Calculated properties

Compound & Space group & Method & Result \\
\hline
Ca3In3Ga8 & Immm & r2SCAN meta-GGA & average Bader volume of Ca 14.9 Å3; average Bader volume of In 26.3 Å3; average Bader volume of Ga 22.4 Å3 \\
LaRh2ZnSi & P4/nmm & r2SCAN meta-GGA & average Bader volume of La 20.3 Å3; average Bader volume of Rh 20.6 Å3; average Bader volume of Zn 14.9 Å3; average Bader volume of Si 13.1 Å3 \\
yttrium indium telluride YInTe₂ & P3m1, #156 & r²SCAN+rVV10 & average Bader volume of Y 16.6 Å3; average Bader volume of In 38.0 Å3; average Bader volume of Te 46.9 Å3 \\
GeOSe & Cc, #9 & r2SCAN meta-GGA & average Bader volume of Ge 12.1 Å3; average Bader volume of O 18.5 Å3; average Bader volume of Se 35.3 Å3 \\
terbium manganese germanide TbMn₂Ge₂ & I4/mmm, #139 & r2SCAN meta-GGA & average Bader volume of Tb 17.8 Å3; average Bader volume of Mn 14.1 Å3; average Bader volume of Ge 22.3 Å3 \\
scandium iron silicide Sc₃Fe₂Si₃ & Cmcm, #63 & r2SCAN meta-GGA & average Bader volume of Sc 11.3 Å3; average Bader volume of Fe 15.7 Å3; average Bader volume of Si 20.9 Å3 \\
P₁₁H₃ & Cm, #8 & r²SCAN+rVV10 & average Bader volume of P 22.0 Å3; average Bader volume of H 8.6 Å3 \\
Mg₂Ir₅SiB₂ & P4/mbm, #127 & r2SCAN meta-GGA & average Bader volume of Mg 5.0 Å3; average Bader volume of Ir 18.9 Å3; average Bader volume of Si 8.9 Å3; average Bader volume of B 6.4 Å3 \\
Cs₂U₃(HPO₃)₄(PO₄)₂ & C2/m, #12 & r²SCAN+U & average Bader volume of Cs 35.6 Å3; average Bader volume of U 16.7 Å3; average Bader volume of H 11.3 Å3; average Bader volume of P 3.4 Å3; average Bader volume of O 17.1 Å3 \\
manganese palladium arsenide MnPd₃As₂ & P-1, #2 & r2SCAN meta-GGA & average Bader volume of Mn 10.8 Å3; average Bader volume of Pd 16.4 Å3; average Bader volume of As 17.1 Å3 \\
CdSeO₃ & P2₁/c, #14 & r2SCAN meta-GGA & average Bader volume of Cd 15.4 Å3; average Bader volume of Se 18.0 Å3; average Bader volume of O 15.2 Å3 \\
HoPd₂Sn intermetallic & Fm-3m, #225 & r2SCAN meta-GGA & average Bader volume of Ho 14.7 Å3; average Bader volume of Pd 20.1 Å3; average Bader volume of Sn 20.7 Å3 \\
La₄SiO₂ & Cmcm, #63 & r2SCAN meta-GGA & average Bader volume of La 24.6 Å3; average Bader volume of Si 32.4 Å3; average Bader volume of O 14.1 Å3 \\
Sc2ZrS3 & P63/mmc & r2SCAN meta-GGA & average Bader volume of Sc 10.6 Å3; average Bader volume of Zr 15.7 Å3; average Bader volume of S 23.2 Å3 \\
silver scandium titanium sulfide Ag₃Sc₃TiS₈ & R-3m, #166 & r2SCAN meta-GGA & average Bader volume of Ag 18.6 Å3; average Bader volume of Sc 10.1 Å3; average Bader volume of Ti 9.0 Å3; average Bader volume of S 25.9 Å3 \\
HfAgZn₁₁ intermetallic & C2/m, #12 & r2SCAN meta-GGA & average Bader volume of Hf 16.9 Å3; average Bader volume of Ag 17.5 Å3; average Bader volume of Zn 14.4 Å3 \\
strontium copper phosphide Sr₃Cu₂P₄ & C2/m, #12 & r2SCAN meta-GGA & average Bader volume of Sr 18.7 Å3; average Bader volume of Cu 16.5 Å3; average Bader volume of P 26.3 Å3 \\
C₁₆H₁₁MnMoO₉S₂ & P-1, #2 & r²SCAN+rVV10 & average Bader volume of Mn 9.1 Å3; average Bader volume of Mo 12.6 Å3; average Bader volume of H 6.4 Å3; average Bader volume of C 9.5 Å3; average Bader volume of O 17.9 Å3; average Bader volume of S 23.5 Å3 \\
EuYGe₂O₇ & C2, #5 & r2SCAN meta-GGA & average Bader volume of Eu 16.1 Å3; average Bader volume of Y 13.1 Å3; average Bader volume of Ge 7.7 Å3; average Bader volume of O 16.2 Å3 \\
yttrium zinc arsenide Y₂ZnAs & Amm2, #38 & r2SCAN meta-GGA & average Bader volume of Y 17.6 Å3; average Bader volume of Zn 25.7 Å3; average Bader volume of As 30.1 Å3 \\
strontium iron technetium oxide Sr₃FeTc₂O₉ & P-3m1, #164 & r²SCAN+U & average Bader volume of Sr 15.8 Å3; average Bader volume of Fe 7.2 Å3; average Bader volume of Tc 9.6 Å3; average Bader volume of O 12.2 Å3 \\
cobalt ruthenium fluoride CoRuF₅ & C2/c, #15 & r²SCAN+U & average Bader volume of Co 9.5 Å3; average Bader volume of Ru 12.7 Å3; average Bader volume of F 13.8 Å3 \\
barium platinum arsenide Ba₃PtAs₄ & Immm, #71 & r²SCAN+rVV10 & average Bader volume of Ba 29.1 Å3; average Bader volume of Pt 28.6 Å3; average Bader volume of As 30.8 Å3 \\
K2Pd3NpS6 & Fmmm & r2SCAN meta-GGA & average Bader volume of K 22.0 Å3; average Bader volume of Pd 19.5 Å3; average Bader volume of Np 18.6 Å3; average Bader volume of S 27.8 Å3 \\
yttrium molybdenum nitride YMoN₂ & Pnma, #62 & r2SCAN meta-GGA & average Bader volume of Y 11.8 Å3; average Bader volume of Mo 12.8 Å3; average Bader volume of N 11.7 Å3 \\
C7H11MnN2O4P & P21 & r²SCAN+rVV10 & average Bader volume of N 12.4 Å3; average Bader volume of H 5.1 Å3; average Bader volume of Mn 10.7 Å3; average Bader volume of C 10.0 Å3; average Bader volume of P 3.3 Å3; average Bader volume of O 16.9 Å3 \\
Sr2Ag3GaAl4 & P-4m2 & r2SCAN meta-GGA & average Bader volume of Sr 19.4 Å3; average Bader volume of Ag 30.3 Å3; average Bader volume of Ga 25.9 Å3; average Bader volume of Al 15.5 Å3 \\
AgCo(SO₄)₂ & P-1, #2 & r²SCAN+U & average Bader volume of Ag 19.5 Å3; average Bader volume of Co 7.5 Å3; average Bader volume of S 3.4 Å3; average Bader volume of O 13.2 Å3 \\
sodium copper neptunium telluride Na₂Cu₂NpTe₄ & P-1, #2 & r²SCAN+rVV10 & average Bader volume of Na 10.6 Å3; average Bader volume of Cu 15.6 Å3; average Bader volume of Np 21.6 Å3; average Bader volume of Te 42.4 Å3 \\
Ba₄PtSeBr₂ & P2/m, #10 & r²SCAN+rVV10 & average Bader volume of Ba 29.9 Å3; average Bader volume of Pt 44.8 Å3; average Bader volume of Se 42.2 Å3; average Bader volume of Br 42.6 Å3 \\
Ba₂In₃Bi₄ intermetallic & Cmce, #64 & r²SCAN+rVV10 & average Bader volume of Ba 29.8 Å3; average Bader volume of In 27.3 Å3; average Bader volume of Bi 39.6 Å3 \\
Y₄RuCu intermetallic & C2/c, #15 & r2SCAN meta-GGA & average Bader volume of Y 21.3 Å3; average Bader volume of Ru 31.6 Å3; average Bader volume of Cu 36.1 Å3 \\